Simulation summary

Formula, Symmetry, Theory, Electron effective mass along b [m_0], Conduction-band effective mass 4° off the bc-plane normal [m_0], Conduction-band effective mass at 4° from the c axis [m_0]
monoclinic SrCaCuO₃, No. 12, r²SCAN, 0.78, 3.7, 38